Computed values

orthorhombic Ru$_{2}$Al (space group Cmcm, no. 63); r²SCAN (remark: metallic, and in good metals electrons carry most of the heat); ratio of bulk to shear moduli (K/G): 1.80; longitudinal sound velocity: 6.84 km s⁻¹; shear wave velocity: 3.87 km s⁻¹; average sound velocity: 4.30 km s⁻¹; Debye temperature T$_{D}$: 539 K; glass limit of κ$_{lat}$: 1.4 W/m·K